Computed values

r²SCAN predicts that Mn2FeGa3 (space group P4/mmm) has an incompressibility of 113 GPa.

r2SCAN+rVV10 predicts that Li₂MgB₄C₄ (space group C2/m) has a ρ of 2.32 g/cm^3, an energy above the convex hull of competing phases of 8 meV atom⁻¹ and a cohesive energy (E_coh) of 5.90 eV atom⁻¹.

r²SCAN predicts that BiBO₃ (space group R3̄) has a computed band gap of 2.87 eV.

optB86b-vdW gives SnGeCl2F4 (space group Cm) a ρ of 4.00 g/cm^3 and an energy above the convex hull of competing phases of 62 meV atom⁻¹.

r²SCAN gives TlGaO₂ (space group P1̄) a net magnetization of 0.00 μB/atom.

HSEsol predicts that Ba₃₁CaTi₇SiN₃₂ (space group P1) has a ρ of 5.87 g/cm^3 and an energy above the convex hull of competing phases of 64 meV atom⁻¹.

r2SCAN+rVV10 gives B₄AsP₃ (space group I4̄2m) a ρ of 3.62 g/cm^3, an energy above the convex hull of competing phases of 9 meV atom⁻¹ and a cohesive energy (E_coh) of 5.26 eV atom⁻¹.

r²SCAN predicts that Co₃AlSi₃ (space group Ia3̄d) has a ΔHf of -0.43 eV atom⁻¹.

HSE06 predicts that Al₂HfSiSe₄ (space group P3̄m1) has a ΔHf of -1.01 eV atom⁻¹.

r²SCAN gives Sc₆Ta₃C₈Br (space group P3̄m1) an elongation ratio of the Wulff shape of 1.

r²SCAN gives MgHf4Ti7N12 (space group P2/m) a computed band gap of 0.00 eV.

r²SCAN predicts that LaBiAl₂O₆ (space group Cmc2₁) has a cell volume per atom of 11.0 Å^3/atom.